Calculated properties

formula, space group, case, functional, "closest boron–nitrogen distance, charge state +6 [Å]", off-centre displacement of the B atom at charge +6 [Å]
ordered In₀.₁₂₅Al₀.₈₇₅N, "Cm, No. 8", "B_N center, ordered compound, not a random alloy, Wyckoff site 2a, 4 × Al at d_avg = 1.94 Å", r²SCAN, 1.46, 2.28